DFT results

With r2SCAN+U+V (U and V by linear response), we obtain for Sr₃Co₂O₅Br₂ in Imm2, orthorhombic (element: Co) a maximum atomic moment m_max within r²SCAN+U+V of 2.90 μB.
With r²SCAN, we obtain for the (0 0 1) V₂SiO₄ surface in Imma, orthorhombic (remark: may be polar) a surface energy σ of 1.4 J/m^2.
Calculations on YVSi in Pnma, orthorhombic with r²SCAN yield a ρ_calc of 4.73 g/cc, an energy relative to the most stable decomposition products of 54 meV/atom and an E_coh per atom of 5.11 eV/atom.
With r²SCAN, we obtain for Tl4TiO4 in P21/c a net magnetic moment μ of 0.0 μB/atom.
With r2SCAN with spin-orbit coupling in second variation, we obtain for Y₄Co₁₈NiOs in Imm2, orthorhombic an orbital moment m_L of the most magnetic atom calculated with r²SCAN of 0.119 μB.
Calculations on YGaTeO6 in Pc with r²SCAN yield a cell volume per atom of 12 Å³/atom.
With r²SCAN, we obtain for Sc₅Ni₂Sb in I4/mcm, tetragonal (NSP calculation) an E_f of -0.6 eV/atom.
With r²SCAN, we obtain for Zn₃CoTaN₄ in Cmm2, orthorhombic a maximum local magnetic moment of 1.52 μB, a μ_0M of 0.00 T and an E(lowest non-FM order) − E(FM) of -19 meV per magnetic atom.
Calculations on BiNbO4 in P3121 with r²SCAN yield a ρ_calc of 4.92 g/cc, an energy relative to the most stable decomposition products of 156 meV/atom and an E_coh per atom of 5.49 eV/atom. As measured, BiNbO4 (phase not stated) has a density of 7.297 g/cm³ (from XRD lattice parameters).
With r2SCAN, under hydrostatic pressure, we obtain for Cu3Os4O12 in Im-3 a bulk modulus from hydrostatic compression of 250 GPa.
Calculations on GeAs₂Se₅ in P2₁, monoclinic with r2SCAN+rVV10 yield a cell volume per atom of 26 Å³/atom.
Calculations on the (310) surface of Nb3Al in P42/n with r²SCAN yield a surface energy σ of 2.1 J/m^2.